When tetragonal ZrCoSiH in #129 is calculated with r2SCAN, the shear elastic modulus is 120 GPa and the Young's modulus (Y) is 292 GPa.
When low-BaSi2O5 is calculated with r²SCAN+rVV10, the shear elastic modulus is 37 GPa and the Young's modulus (Y) is 93 GPa.
We ran r²SCAN+rVV10 on orthorhombic CaGaAlSe4 (calcium gallium aluminum selenide) in #40 and found that its shear elastic modulus is 23 GPa and its Young's modulus (Y) is 59 GPa.
When L11 AgSbTe2 is calculated with PBEsol, the shear elastic modulus is 22 GPa and the Young's modulus (Y) is 58 GPa.
We ran r²SCAN+rVV10 on tetragonal AgZn2GaSe4 (silver zinc gallium selenide) in #121 and found that its shear elastic modulus is 23 GPa and its Young's modulus (Y) is 62 GPa.
We ran r2SCAN on orthorhombic SrCa(CO3)2 in #26 and found that its shear elastic modulus is 31 GPa and its Young's modulus (Y) is 81 GPa.
When orthorhombic RbCdCl3 (rubidium cadmium chloride) in #62 is calculated with r²SCAN+rVV10, the shear elastic modulus is 12 GPa and the Young's modulus (Y) is 32 GPa.
When hexagonal intermetallic ErPdIn in #189 is calculated with r²SCAN+rVV10, the shear elastic modulus is 34 GPa and the Young's modulus (Y) is 91 GPa.